compound	symmetry	case	functional	remark	result
YSc4AlN6	Pm	neutral N vacancy (next to 6 Sc), 24-atom cell, from the pure elements	rVV10	doubtful: it includes the strain energy of another functional's geometry	defect formation energy 4.0 eV
CrB-type manganese monoboride	-	C-for-B substitution, x_C = 8.33%	PBEsol+DMFT	-	largest lasting moment of a d shell in the paramagnet 1.174 μB; largest instantaneous moment of a d shell 2.187 μB
C₂N₂H₅Cl	Cmc2₁	free-standing 2D crystal, 2L	rSCAN	-	mean electron mass 3.38 electron masses
RuIn3	P42/mnm	(100) surface, 17.5 Å film	HSE12s	doubtful	work function 3.9 eV
CaPSe₃(100) slab	P2₁/c	film 11.3 angstroms in thickness	PBEsol	-	surface energy 0.2 J/m²
copper germanium sulfide (Cu₂GeS₃)	Imm2	Pt-for-Ge substitution, 1 out of 5	v2-sregTM	-	density of states within about 0.4 eV of the Fermi level 0.263 states/eV per atom
ordered Hg₀.₅Zn₀.₅S₀.₇₅Te₀.₂₅	P3m1	-	HISS	-	calculated band gap 0.0 eV
Al₅Ni₄Ti	P4/mmm	-	HSE06	-	calculated band gap 0.0 eV
Al₄Cu₂Fe(101) slab	I4/mmm	film 11.5 angstroms in thickness	r2SCAN+rVV10	-	surface energy 1.8 J/m²
SnZr₂(11-20) slab	P6₃/mmc	film 10.0 angstroms in thickness	PBEsol	doubtful	density of states within about 0.2 eV of the Fermi level 0.763 states/eV per atom
Ca3Ni7Si2	R-3m	-	HSEsol	-	volume 14 Å³ per atom
SnPbSTe(010) slab	Cm	film 4.3 angstroms in thickness	HISS	-	ionization potential 5.3 eV
Ga₃RhSr	I4mm	-	PBEsol	-	volume 20 Å³ per atom
CuGeF₆	P-1	neutral Cu-on-Ge antisite, 32-atom simulation cell, with respect to the elemental phases	HSE06	doubtful: it includes the strain energy of another functional's geometry	defect formation energy 7.5 eV
TlFr₄F₅	I4	Cl-for-F substitution (5-fold site), 1 out of 15	OFR2	doubtful: it includes the strain energy of another functional's geometry	substitution energy 1.7 eV
Fr₂AsP₂	Fmmm	neutral P-on-As antisite, 30-atom simulation cell, with respect to the elemental phases	HSE06	doubtful: it includes the strain energy of another functional's geometry	defect formation energy -0.1 eV
VTiZr₂S₈	P-3m1	neutral Ti-on-Zr antisite, 36-atom supercell	r2SCANh	-	net spin moment of the cell 3 μB
CeMnSi	P4/nmm	neutral Mn vacancy, 24-atom cell	HSE06	-	density of states within about 0.4 eV of the Fermi level 0.747 states/eV per atom
Tl₆Ni	P4/mmm	-	r2SCAN	-	density of states within about 0.4 eV of the Fermi level 0.512 states/eV per atom
TaMo3	P4/mmm	neutral Mo vacancy (site 4 of 4), 32-atom cell, Ta-rich	optPBE-vdW	doubtful: it includes the strain energy of another functional's geometry	defect formation energy 3.0 eV
SnIrCa(10-10) slab	P-62m	film 12.4 angstroms in thickness	MS0	-	work function 3.0 eV
PtPd3Se8	C2/m	neutral Pt interstitial, 36-atom cell, from the pure elements	HSE06	doubtful: it includes the strain energy of another functional's geometry	defect formation energy 0.0 eV
dititanium carbide (Ti₂C)	P-3m1	neutral C interstitial, Ti-rich limit, 27-atom supercell	HSE06	doubtful: it includes the strain energy of another functional's geometry	defect formation energy 0.3 eV
ordered Cd₀.₁₂₅Zn₀.₈₇₅Te	P3m1	-	r2SCAN	-	lattice constant a 4.346 Å; lattice constant c 28.73 Å